DFT results

We ran r²SCAN+rVV10 on Rb$_2$KPbCl$_6$ (#14) and found that its shortest Pb–Cl distance is 2.69 Å, its shortest K–Cl distance is 3.00 Å and its shortest Rb–Cl distance is 3.25 Å.
When SrPd2Al5 (Immm) is calculated with r2SCAN, the DOS at E$_F$ is 0.29 per eV per atom.
We ran r2SCAN on MgNiPd$_2$ (#123) and found that its size of the Ni NMR quadrupolar coupling C$_Q$ is 26.7 MHz, its highest-frequency Ni NQR line is 13.4 MHz, its palladium electric field gradient (V$_{zz}$) is -4.05 ×10²¹ V/m², its asymmetry parameter of the electric field gradient at Pd is 0.44, its size of the Pd NMR quadrupolar coupling C$_Q$ is 64.6 MHz and its highest-frequency Pd NQR line is 18.7 MHz.
When BiNbNiSe$_3$ (#11) is calculated with r2SCAN, the bismuth electric field gradient (V$_{zz}$) is -46.5 ×10²¹ V/m², the asymmetry parameter of the electric field gradient at Bi is 0.83, the size of the Bi NMR quadrupolar coupling C$_Q$ is 475 MHz, the highest-frequency Bi NQR line is 74.6 MHz, the nickel electric field gradient (V$_{zz}$) is 2.23 ×10²¹ V/m² and the asymmetry parameter of the electric field gradient at Ni is 0.79.